According to r2SCAN on r2SCAN+rVV10 geometries, a surface Cu atom (bonded to H and 9 Cu; level with the adsorbate-free surface's top heavy atom; one of 2 alike) beside reacted H2 (split into 2 × H (on Cu)) on bare Cu(111) surface (surface coverage 1.14 nm⁻²) (remark: other products may be lower) has a Bader charge of Cu (ground state) of 0.06 e and a Bader charge of Cu (with the core hole, counting its charge) of 0.54 e.
At the transition-state theory on r2SCAN+rVV10 level, trichloro(cyclopentadienyl)hafnium adsorbed on amorphous HfO2 surface with an OH density of 6.7 nm⁻² (at a gas pressure of 10 Pa, in a 1.19 nm² simulation cell) (remark: not checked against measurements; one patch of a glass that a learned potential made) shows a log10 of the equilibrium fractional coverage by the intact molecule, ignoring reactions (250 °C) of 0.0.
According to B3LYP-D4/C-PCM, the first transition state in the aqueous cleavage of the Si-O bond of Si(OH)3-OH by HF (2 further explicit waters, etchant at 1 mol/L, associative path; at this point: Si-F forms and 2 H transfers) has a Si-O distance (bond to the leaving group) of 1.672 Å, a magnitude of the imaginary frequency of 190 cm-1, a Si-F distance (forming bond) of 2.116 Å and an angle between the forming bond and the bond to the leaving group of 82 degrees.
According to r2SCAN ΔSCF on r2SCAN+rVV10 geometries, a C atom (in C2H6N; bonded to 3 H and N, and to La of the surface; C-N 1.47 Å, C-surface La 3.06 Å) of the adsorbed product of the step Hf(NMe2)4 → Hf(NMe2)3* + NMe2* on bare hexagonal La2O3(0001) (coverage 0.83 per nm²) (remark: not checked against measurements; the product may have lower forms; a little less sure, as it converged slowly) has a core-level C 1s binding-energy shift (relative to C bonded to 3 H and N in gaseous Hf(NMe2)4) of -1.15 eV and a final-state (screening) part of the C 1s shift (relative to C bonded to 3 H and N in gaseous Hf(NMe2)4) of -1.28 eV.
At the r²SCAN level, an O atom (bonded to 2 In, 1 Ga and 1 Zn; 3.83 Å from the defect) at an O vacancy holding one H (charge -1; as H on metal; the missing O was bonded to 2 In and 1 Ga; nearest metals Ga at 1.8 Å, In at 2.2 Å, In at 2.5 Å, Ga at 3.2 Å and In at 3.5 Å) in low-density non-crystalline InGaZnO4 (mass density 5.24 g/cm³) (remark: such values missed their lab check; a learned potential made the glass; metals trap two of the electrons, and in HSE06 such forms are almost never as stable as charge +1; includes a lasting rearrangement of the glass) shows a quadrupole coupling C_Q of ¹⁷O of -2.73 MHz and a field-gradient asymmetry η of 0.70.
At the transition-state theory on rev-vdW-DF2//r2SCAN+rVV10 level, the reaction HBpin → C6H12BO2* + H* (by C-H scission; HBpin = pinacolborane) on bare Mo(110) (1.12 nm² cell, gas at 10 Pa) (remark: this method missed its lab check on sticking probabilities; with estimated vibrations) shows a log10 of the rate constant of the reaction from the adsorbed state in s⁻¹ (250 °C) of 7.8.
According to LAK on r2SCAN geometries, an In atom (with a share of the trapped electrons; neighbours O at 2.10, 2.25 and 2.25 Å; nearest metal Zn at 2.67 Å; 2.65 Å from the defect) at interstitial H (charge -1; as a hydroxyl; nearest metals Zn at 2.5 Å, In at 2.5 Å, In at 2.5 Å, In at 2.7 Å and Zn at 2.9 Å) in amorphous In-Ga-Zn oxide (In:Ga:Zn = 4:2:3) (remark: such values missed their lab check, which had only other elements; a learned potential made the glass; it may ionize in a larger cell; metals trap two of the electrons, and in HSE06 such forms are almost never as stable as charge +1) has a quadrupole coupling C_Q of ¹¹⁵In of -380 MHz and a field-gradient asymmetry η of 0.69.
According to r2SCAN+rVV10, Ge2H6 adsorbed on Cl/Si(100)-(2×1) at one Cl per dimer atom (slab cell with a surface area of 1.18 nm²) (remark: not checked against measurements) has a molecular adsorption energy (negative if bound) of -0.24 eV.
At the HSE06 level, a missing aluminum atom adjacent to a fluorine atom occupying an oxygen lattice site (V_Al–F_O) in alpha-Al2O3 (charge 0, spin 1, about C1 symmetry, nucleus: Al with 6 O at 1.85 to 1.99 Å, 1.86 Å from the atom with the most spin) (remark: the isotropic part lacks core polarization) shows a principal ²⁷Al hyperfine value (smallest in size) of -8.56 MHz, a principal ²⁷Al hyperfine value (middle in size) of -10.6 MHz and a principal ²⁷Al hyperfine value (largest in size) of -10.7 MHz.
At the PBEsol ΔSCF on r2SCAN+rVV10 geometries level, a C atom (in a molecule with no bond to the surface; bonded to 2 C and N) of intact adsorbed aniline on (101)-oriented α-cristobalite SiO2 with surface concentrations of 2.4 × 10¹⁴ OSi(CH3)3/cm² and 2.4 × 10¹⁴ OH/cm² (surface coverage 0.61 nm⁻²) (remark: its lab check passed, but had no case like this; one of several forms of this termination) shows a core-level C 1s binding energy (from the vacuum level of the adsorbate-free surface, calibrated to one measured line) of 290.41 eV.
According to LDA, calcium- and zirconium-codoped wurtzite Al0.75Sc0.25N, with 4.17% and 4.17% of cation sites occupied, respectively (stress-free, Al32Sc12Zr2Ca2N48 SQS supercell, one configuration) has a static permittivity perpendicular to c (at fixed strain) of 10.00 and a static permittivity along c (at fixed strain) of 13.79.
According to r2SCAN ΔSCF on r2SCAN+rVV10 geometries, an O atom (bonded to Mo, and to Co of the surface) of intact adsorbed MoO2Cl2 on bare Co(0001) surface (surface coverage 1.19 nm⁻²) (remark: not checked against measurements; partly dissociated, with a bond stretched by over 18%; at best metastable, as a reacted form is lower) has a core-level O 1s binding-energy shift (relative to O bonded to Mo in gaseous MoO2Cl2, after adding the adsorbate-free surface's work function) of -3.36 eV, an initial-state part of the O 1s shift (relative to O bonded to Mo in gaseous MoO2Cl2, after adding the adsorbate-free surface's work function) of -0.23 eV and a final-state (screening) part of the O 1s shift (relative to O bonded to Mo in gaseous MoO2Cl2, after adding the adsorbate-free surface's work function) of -3.13 eV.
At the PBEsol on HSE06 geometries level, hydrogen at an interstitial site adjacent to a missing oxygen atom (H_i–V_O) in N2OSi2 (space group Cmc21, no. 36) (charge -2, spin 1/2, about C1 symmetry, nucleus: Si with 1 O at 1.64 Å and 3 N at 1.70 to 1.74 Å, 4.66 Å from the atom with the most spin) shows a net spin on the atom (in its Voronoi cell) of 0.016 electrons.
According to rev-vdW-DF2 with HSE06 band edges, a palladium atom occupying a zirconium lattice site (Pd_Zr) in tetragonal O2Zr (atoms exchanged with reservoirs of the pure elements) (remark: not checked against measurements) has a formation energy with Fermi level in mid gap of 10.47 eV and a most stable charge with Fermi level in mid gap of -2 e.
At the detailed balance with unit sticking on rev-vdW-DF2 level, Ru(EtCp)2 adsorbed on Al-terminated RuAl(100) (remark: this method missed its lab check on binding energies) shows a log10 of the desorption rate constant in s⁻¹ (200 °C) of 10.1, a log10 of the desorption rate constant in s⁻¹ (300 °C) of 11.3 and a log10 of the desorption rate constant in s⁻¹ (400 °C) of 12.2.
At the HSE06 on r2SCAN geometries level, an O atom (bonded to 1 In, 2 Ga and 1 Zn; to 1 In and 2 Ga without the defect; 3.94 Å from the defect) at an O vacancy (charge +2; the missing O was bonded to 3 In; nearest metals In at 2.3 Å, In at 2.5 Å, In at 2.7 Å, Ga at 3.3 Å and Ga at 3.9 Å) in a-In–Ga–Zn–O with cation ratio In:Ga:Zn = 1:2:1 (remark: such values missed their lab check; a learned potential made the glass) shows a quadrupole coupling C_Q of ¹⁷O of -4.47 MHz.